DFT results

| crystal | space group | system | theory | remark | result |
|---|---|---|---|---|---|
| monoclinic Cd2Li2KCsO4 | Cm | - | MN12-L | - | mean electron effective mass 0.38 m_e |
| orthorhombic Ga2Ca2O5 | Ima2 | Ge replacing O (4-fold site), site fraction 1/20 | DFT-HSE06 | - | calculated widest gap near the Fermi level 1.831 eV; calculated gap between filled and empty levels 1.831 eV; net spin moment of the cell 2 μB; largest spin moment on one atom 0.608 μB |
| ZrNbCAs | P-3m1 | neutral As-on-C antisite (next to 6 Nb), 32-atom cell, from the pure elements | MS0 | doubtful: it includes the strain energy of another functional's geometry | formation energy 1.24 eV |
| rhombohedral Mg2SeI2 | R-3m | 2D sheet, 1-layer | r²SCAN+rVV10 | - | mean electron effective mass 0.31 m_e |
| monoclinic In3P2Sb | Cm | Cd replacing In (site 6 of 6), site fraction 1/18 | DFT-PBEsol | doubtful | substitution energy 0.43 eV |
| monoclinic Bi2ZnF8 | C2/m | - | PET-MAD-S 1.6 (machine-learned potential) | - | formation energy -2.61 eV/atom |
| Ba2MgAsSb | - | (100) film, about 10 Å thick (on the ordered crystal's own axes) | DFT-HSE06 | - | calculated band gap 1.26 eV |
| Ga2InTe3 | - | 2D sheet | DFT-PBEsol | - | electron affinity 3.61 eV |
| Ti3Ni | - | (001) film, about 8 Å thick | v2-sregTM | - | work function 4.13 eV |
| orthorhombic AuFr4Br3 | Cmmm | neutral Br vacancy (site 2 of 2), supercell size: 32 atoms | r²SCAN+rVV10 | - | calculated widest gap near the Fermi level 2.828 eV; calculated gap between filled and empty levels 0.303 eV |
| BaSiO3 | P212121 | (001) surface, 6.2 Å film | DFT-r2SCAN | - | surface energy 0.47 J/m2 |
| tetragonal Al2Au7Mg(110) surface | I4/mmm | t_film = 8.5 Å | HSEsol | - | density of states within about 0.2 eV of the Fermi level 0.245 states/eV per atom |
| Hf4Ir3Cu | Pmm2 | Ni substituting for Cu, 1 in 4 | optB88-vdW | doubtful: it includes the strain energy of another functional's geometry | substitution energy -0.62 eV |
| cubic Ni3Ta | Pm-3n | Fe replacing Ni, site fraction 1/24 | DFT-r2SCAN | - | density of states within about 0.4 eV of the Fermi level 0.782 states/eV per atom; spin polarisation near the Fermi level -9.40 %; net spin moment of the cell 4.005 μB; largest spin moment on one atom 2.727 μB |
| LaScAs2Te2 | Pmn21 | - | MACE-MPA-0 (machine-learned potential) | - | shear modulus (Hill average) 29.89 GPa; Young's modulus (Hill average) 76.31 GPa; highest zone-centre vibration of the computed cell 191.7 cm⁻¹; energy of mixing from ScAsTe and LaAsTe in the Pnma structure 26.75 meV/atom; Poisson's ratio (Hill average) 0.277; longitudinal speed of sound in a polycrystal 3.920 km/s |
| tetragonal RhIr4Nb5 | P4/mmm | Pt replacing Rh, site fraction 1/4 | r²SCAN+SOC | - | density of states within about 0.4 eV of the Fermi level 0.798 states/eV per atom |